[r²SCAN+rVV10] a stack of WSe2, MoSe2 and WSe2 (bottom to top) in AbA BcB CbC stacking, sites lettered from the bottom, anions in capitals, strained to a common lattice (remark: not checked against measurements): electron transfer upward from layer 1 to layer 2 = 2.44 ×10¹² cm⁻², electron transfer upward from layer 2 to layer 3 = -0.96 ×10¹² cm⁻²